Computed values

HSE06 hybrid DFT run on rhombohedral AuCs8In5Tl6 (R-3c) finished: theoretical bandgap energy = 0.92 eV